First-principles data

Q: What does r²SCAN give for BePdCo (I4mm)?
A: The largest atomic moment is 1.72 μB, the magnetisation is 0.58 T, the size of the spin polarisation at Fermi level is 13 % and the lead of parallel spins over the best other order is 50 meV per magnetic atom.

Task: estimate the r²SCAN result for a (100)-oriented surface of AlMn₃NaO₈ (P2₁).
Answer: surface energy 0.9 J/m2

Task: estimate the r²SCAN result for Mn₄SiB₂ (Cmmm).
Answer: formation energy -0.3 eV/atom

Task: estimate the r²SCAN+U result for CuMo2F8 (P2/m).
Answer: magnetic moment 0.5 μB/atom

Q: What does r²SCAN give for Ni₃Tc₂MoSi₃ (Pnma)?
A: The density is 8.32 g/cm³, the energy above competing phases is 49 meV/atom, the cohesive energy is 5.60 eV/atom and the states at Fermi level is 0.70 per eV per atom.

Task: estimate the r²SCAN result for a (010)-oriented surface of ZrCr₂YO₆ (P2₁).
Answer: surface energy 1.0 J/m2

Task: estimate the r²SCAN result for MoLi₂Te₃ (P1).
Answer: formation energy -0.7 eV/atom

Task: estimate the HSE06 result for NbTi₂NiN₅ (Cm).
Answer: formation energy -1.1 eV/atom

Q: What does r²SCAN+rVV10 give for SbI₂Cl (P-1)?
A: The density is 4.42 g/cm³, the energy above competing phases is 38 meV/atom and the cohesive energy is 2.33 eV/atom.

Task: estimate the r²SCAN result for Sr2YBiSe5 (P-1).
Answer: formation energy -1.8 eV/atom

Task: estimate the r²SCAN+rVV10 result for a (312)-oriented surface of chalcopyrite SnCdSb₂.
Answer: surface energy 0.6 J/m2

Task: estimate the rev-vdW-DF2 result for Co₃MnSc₂ (P6₃/mmc) (remark: the magnetic order is undecided).
Answer: largest atomic moment 1.74 μB, magnetisation 0.29 T, size of the spin polarisation at Fermi level 22 % and lead of parallel spins over the best other order 4 meV per magnetic atom